DFT results

## AgZnPS$_{4}$ [I$\bar{4}$, tetragonal]
r2SCAN meta-GGA results
electric field gradient V$_{zz}$ at P: 0.15 ×10²¹ V/m²
P quadrupolar asymmetry parameter η$_{Q}$: 0.00
electric field gradient V$_{zz}$ at S: 17.9 ×10²¹ V/m²
S quadrupolar asymmetry parameter η$_{Q}$: 0.41
S quadrupolar coupling magnitude: 30.0 MHz
S NQR frequency ν$_{NQR}$ (highest line): 15.4 MHz

## Sc4Pt2ZnGa [R-3m]
r2SCAN meta-GGA results
ρλ along the worst axis: 15.3 ×10⁻¹⁶ Ω m²